First-principles data

HSE06 gives Al2MgS2Se2 (space group R-3m) (under biaxial strain of -1.6% in the (0001) plane) a calculated smallest direct gap of 3.584 eV.